Computed values

r²SCAN with half a core hole predicts that an O atom (neighbours Ga at 1.87 Å (which has 4 O), In at 2.22 Å (5 O), In at 2.22 Å (5 O), In at 2.23 Å (6 O)) in amorphous In-Ga-Zn-O (In:Ga:Zn = 2:1:3) (no defects, quench #3, broadening = 1 eV, energy calibrated to expt. ZnO peak) (remark: such values missed their lab check; a learned potential made the glass) has an E_onset (O K-edge, σ = 0.25 Mb) of 531.51 eV, an absorption-weighted mean photon energy ⟨E⟩ at the O K edge from 528 to 548 eV of 538.69 eV, an O K-edge XAS peak position (1st of 4 peaks) of 534.1 eV, a position of the 2nd of 4 oxygen K-edge absorption peaks of 536.4 eV, an O K-edge absorption peak energy (3rd of 4 peaks) of 538.9 eV and an O K-edge NEXAFS peak position (4th of 4) of 544.1 eV.
r²SCAN with half a core hole predicts that an O atom (neighbours Ga at 1.83 Å (which has 4 O), Ga at 1.86 Å (4 O), Ga at 1.92 Å (5 O)) in amorphous In-Ga-Zn-O (In:Ga:Zn = 2:3:1) (no defects, quench #8, broadening = 1 eV, energy calibrated to expt. ZnO peak) (remark: such values missed their lab check; a learned potential made the glass) has an E_onset (O K-edge, σ = 0.25 Mb) of 533.27 eV, an absorption-weighted mean photon energy ⟨E⟩ at the O K edge from 528 to 548 eV of 539.53 eV, an O K-edge XAS peak position (1st of 2 peaks) of 538.0 eV and a position of the 2nd of 2 oxygen K-edge absorption peaks of 542.7 eV.
r²SCAN with half a core hole predicts that an O atom (neighbours Zn at 1.89 Å (which has 3 O), Zn at 2.06 Å (4 O), Zn at 2.06 Å (4 O), In at 2.25 Å (5 O); 1.57 Å from the defect) at an O vacancy (charge +2; the missing O was bonded to 1 In and 3 Zn; nearest metals Zn at 2.1 Å, Zn at 2.1 Å, In at 2.5 Å, Zn at 2.8 Å and In at 3.3 Å) in amorphous In-Zn mixed oxide with a molar In-to-Zn ratio of 1:3 (1 eV broadening, energies calibrated against the measured ZnO peak) (remark: such values missed their lab check; a learned potential made the glass) has an E_onset (O K-edge, σ = 0.25 Mb) of 531.76 eV, an absorption-weighted mean photon energy ⟨E⟩ at the O K edge from 528 to 548 eV of 538.55 eV, an O K-edge XAS peak position (1st of 5 peaks) of 534.2 eV, a position of the 2nd of 5 oxygen K-edge absorption peaks of 536.0 eV, an O K-edge absorption peak energy (3rd of 5 peaks) of 540.3 eV and an O K-edge NEXAFS peak position (4th of 5) of 543.8 eV.
LAK with a full core hole on r²SCAN geometries predicts that an O atom (neighbours Ga at 1.82 Å (which has 4 O), Ga at 1.89 Å (5 O), Zn at 2.09 Å (4 O)) in amorphous Ga-Zn mixed oxide with a molar Ga-to-Zn ratio of 2:1 (no defects, quench #3, broadening = 1 eV, energy calibrated to expt. ZnO peak) (remark: such values missed their lab check; a learned potential made the glass) has an E_onset (O K-edge, σ = 0.25 Mb) of 532.07 eV, an absorption-weighted mean photon energy ⟨E⟩ at the O K edge from 528 to 548 eV of 539.01 eV, an O K-edge XAS peak position (1st of 3 peaks) of 533.9 eV, a position of the 2nd of 3 oxygen K-edge absorption peaks of 539.2 eV and an O K-edge absorption peak energy (3rd of 3 peaks) of 542.7 eV.
r²SCAN with half a core hole predicts that an O atom (neighbours Ga at 1.91 Å (which has 6 O), Zn at 1.99 Å (5 O), In at 2.10 Å (6 O)) in amorphous In-Ga-Zn-O (In:Ga:Zn = 1:4:1) (no defects, quench #4, broadening = 1 eV, energy calibrated to expt. ZnO peak) (remark: such values missed their lab check; a learned potential made the glass) has an E_onset (O K-edge, σ = 0.25 Mb) of 531.64 eV, an absorption-weighted mean photon energy ⟨E⟩ at the O K edge from 528 to 548 eV of 538.92 eV, an O K-edge XAS peak position (1st of 4 peaks) of 534.2 eV, a position of the 2nd of 4 oxygen K-edge absorption peaks of 537.5 eV, an O K-edge absorption peak energy (3rd of 4 peaks) of 540.9 eV and an O K-edge NEXAFS peak position (4th of 4) of 545.8 eV.
LAK with a full core hole on r²SCAN geometries predicts that an O atom (neighbours Ga at 1.87 Å (which has 4 O), Zn at 1.89 Å (4 O), Zn at 2.02 Å (4 O)) in amorphous Ga-Zn mixed oxide with a molar Ga-to-Zn ratio of 1:2 (1 eV broadening applied, energies calibrated with the experimental ZnO peak, for defect-free quenched realization 4 after reorganising to a lower-energy structure) (remark: such values missed their lab check; a learned potential made the glass) has an E_onset (O K-edge, σ = 0.25 Mb) of 531.84 eV, an absorption-weighted mean photon energy ⟨E⟩ at the O K edge from 528 to 548 eV of 538.30 eV, an O K-edge XAS peak position (1st of 4 peaks) of 534.1 eV, a position of the 2nd of 4 oxygen K-edge absorption peaks of 536.8 eV, an O K-edge absorption peak energy (3rd of 4 peaks) of 539.9 eV and an O K-edge NEXAFS peak position (4th of 4) of 543.9 eV.
LAK with a full core hole on r²SCAN geometries predicts that an O atom (neighbours Zn at 2.08 Å (which has 4 O), In at 2.08 Å (5 O), In at 2.12 Å (4 O), Ga at 2.12 Å (5 O)) in underdense amorphous InGaZnO4 of density 4.75 g/cm³ (no defects, quench #6, broadening = 1 eV, energy calibrated to expt. ZnO peak) (remark: such values missed their lab check; a learned potential made the glass) has an E_onset (O K-edge, σ = 0.25 Mb) of 531.39 eV, an absorption-weighted mean photon energy ⟨E⟩ at the O K edge from 528 to 548 eV of 538.41 eV, an O K-edge XAS peak position (1st of 4 peaks) of 535.3 eV, a position of the 2nd of 4 oxygen K-edge absorption peaks of 537.8 eV, an O K-edge absorption peak energy (3rd of 4 peaks) of 543.0 eV and an O K-edge NEXAFS peak position (4th of 4) of 546.1 eV.
r²SCAN with half a core hole predicts that an O atom (neighbours Zn at 2.06 Å (which has 4 O), In at 2.13 Å (5 O), In at 2.13 Å (5 O), In at 2.19 Å (6 O)) in amorphous In-Ga-Zn oxide (In:Ga:Zn = 2:2:1) (defect-free, quenched sample 5, 1 eV broadening, energy scale calibrated to ZnO's measured peak) (remark: such values missed their lab check; a learned potential made the glass) has an E_onset (O K-edge, σ = 0.25 Mb) of 531.71 eV, an absorption-weighted mean photon energy ⟨E⟩ at the O K edge from 528 to 548 eV of 538.41 eV, an O K-edge XAS peak position (1st of 2 peaks) of 533.3 eV and a position of the 2nd of 2 oxygen K-edge absorption peaks of 536.1 eV.
LAK with a full core hole on r²SCAN geometries gives an O atom (neighbours Zn at 2.19 Å (which has 6 O), In at 2.19 Å (6 O), In at 2.22 Å (6 O), In at 2.27 Å (6 O)) in amorphous In-Ga-Zn-O (In:Ga:Zn = 5:1:6) (no defects, quench #7, broadening = 1 eV, energy calibrated to expt. ZnO peak) (remark: such values missed their lab check; a learned potential made the glass) an E_onset (O K-edge, σ = 0.25 Mb) of 531.47 eV, an absorption-weighted mean photon energy ⟨E⟩ at the O K edge from 528 to 548 eV of 538.04 eV, an O K-edge XAS peak position (1st of 2 peaks) of 533.2 eV and a position of the 2nd of 2 oxygen K-edge absorption peaks of 538.3 eV.
LAK with a full core hole on r²SCAN geometries predicts that an O atom (neighbours In at 2.10 Å (which has 5 O), In at 2.18 Å (5 O), In at 2.33 Å (6 O)) in amorphous In-Zn mixed oxide with a molar In-to-Zn ratio of 5:1 (1 eV broadening applied, energies calibrated with the experimental ZnO peak, for defect-free quenched realization 1 after reorganising to a lower-energy structure) (remark: such values missed their lab check; a learned potential made the glass) has an E_onset (O K-edge, σ = 0.25 Mb) of 530.71 eV, an absorption-weighted mean photon energy ⟨E⟩ at the O K edge from 528 to 548 eV of 537.86 eV, an O K-edge XAS peak position (1st of 3 peaks) of 532.2 eV, a position of the 2nd of 3 oxygen K-edge absorption peaks of 536.8 eV and an O K-edge absorption peak energy (3rd of 3 peaks) of 546.1 eV.
LAK with a full core hole on r²SCAN geometries predicts that an O atom (neighbours In at 2.08 Å (which has 5 O), In at 2.15 Å (6 O), In at 2.19 Å (6 O), In at 2.23 Å (6 O)) in amorphous In-Zn mixed oxide with a molar In-to-Zn ratio of 2:1 (no defects, quench #4, broadening = 1 eV, energy calibrated to expt. ZnO peak) (remark: such values missed their lab check; a learned potential made the glass) has an E_onset (O K-edge, σ = 0.25 Mb) of 531.88 eV, an absorption-weighted mean photon energy ⟨E⟩ at the O K edge from 528 to 548 eV of 538.46 eV, an O K-edge XAS peak position (1st of 2 peaks) of 533.8 eV and a position of the 2nd of 2 oxygen K-edge absorption peaks of 538.1 eV.
LAK with a full core hole on r²SCAN geometries gives an O atom (neighbours Ga at 1.83 Å (which has 4 O), Ga at 1.87 Å (4 O), Ga at 1.89 Å (4 O)) in amorphous In-Ga mixed oxide with a molar In-to-Ga ratio of 1:5 (no defects, quench #4, broadening = 1 eV, energy calibrated to expt. ZnO peak) (remark: such values missed their lab check; a learned potential made the glass) an E_onset (O K-edge, σ = 0.25 Mb) of 533.11 eV, an absorption-weighted mean photon energy ⟨E⟩ at the O K edge from 528 to 548 eV of 538.99 eV, an O K-edge XAS peak position (1st of 4 peaks) of 535.2 eV, a position of the 2nd of 4 oxygen K-edge absorption peaks of 538.6 eV, an O K-edge absorption peak energy (3rd of 4 peaks) of 543.6 eV and an O K-edge NEXAFS peak position (4th of 4) of 545.8 eV.
r²SCAN with a full core hole gives an O atom (neighbours In at 2.10 Å (which has 6 O), Zn at 2.11 Å (4 O), In at 2.13 Å (6 O), In at 2.15 Å (5 O)) in amorphous In-Ga-Zn-O (In:Ga:Zn = 2:1:1) (no defects, quench #7, broadening = 1 eV, energy calibrated to expt. ZnO peak) (remark: such values missed their lab check; a learned potential made the glass) an E_onset (O K-edge, σ = 0.25 Mb) of 531.57 eV, an absorption-weighted mean photon energy ⟨E⟩ at the O K edge from 528 to 548 eV of 538.42 eV, an O K-edge XAS peak position (1st of 2 peaks) of 534.1 eV and a position of the 2nd of 2 oxygen K-edge absorption peaks of 538.2 eV.
r²SCAN with half a core hole gives an O atom (neighbours Ga at 1.85 Å (which has 4 O), Ga at 1.86 Å (4 O), Ga at 1.96 Å (5 O); 3.0 Å from the defect) at an O vacancy (charge +2; the missing O was bonded to 3 Ga; nearest metals Ga at 2.2 Å, Ga at 2.6 Å, Ga at 2.6 Å, Ga at 3.1 Å and Ga at 3.2 Å) in amorphous In-Ga mixed oxide with a molar In-to-Ga ratio of 1:2 (1 eV broadening, energies calibrated against the measured ZnO peak) (remark: such values missed their lab check; a learned potential made the glass; includes a lasting rearrangement of the glass) an E_onset (O K-edge, σ = 0.25 Mb) of 532.73 eV, an absorption-weighted mean photon energy ⟨E⟩ at the O K edge from 528 to 548 eV of 539.39 eV, an O K-edge XAS peak position (1st of 2 peaks) of 536.4 eV and a position of the 2nd of 2 oxygen K-edge absorption peaks of 547.0 eV.
r²SCAN with a full core hole gives an O atom (neighbours Zn at 1.96 Å (which has 4 O), Zn at 1.97 Å (4 O), Zn at 2.07 Å (4 O), In at 2.21 Å (6 O)) in amorphous In-Zn mixed oxide with a molar In-to-Zn ratio of 1:2 (no defects, quench #5, broadening = 1 eV, energy calibrated to expt. ZnO peak) (remark: such values missed their lab check; a learned potential made the glass) an E_onset (O K-edge, σ = 0.25 Mb) of 532.04 eV, an absorption-weighted mean photon energy ⟨E⟩ at the O K edge from 528 to 548 eV of 538.37 eV, an O K-edge XAS peak position (1st of 3 peaks) of 534.0 eV, a position of the 2nd of 3 oxygen K-edge absorption peaks of 536.9 eV and an O K-edge absorption peak energy (3rd of 3 peaks) of 547.2 eV.
LAK with a full core hole on r²SCAN geometries gives an O atom (neighbours Ga at 1.80 Å (which has 4 O), Ga at 1.82 Å (5 O), Zn at 2.09 Å (5 O); 3.04 Å from the defect) at an O vacancy (charge +2; the missing O was bonded to 3 Ga; nearest metals Ga at 2.6 Å, Ga at 2.7 Å, Ga at 2.8 Å, Ga at 3.0 Å and Ga at 3.4 Å) in amorphous Ga-Zn mixed oxide with a molar Ga-to-Zn ratio of 5:1 (1 eV broadening, energies calibrated against the measured ZnO peak) (remark: such values missed their lab check; a learned potential made the glass) an E_onset (O K-edge, σ = 0.25 Mb) of 532.22 eV, an absorption-weighted mean photon energy ⟨E⟩ at the O K edge from 528 to 548 eV of 539.03 eV, an O K-edge XAS peak position (1st of 2 peaks) of 534.7 eV and a position of the 2nd of 2 oxygen K-edge absorption peaks of 540.4 eV.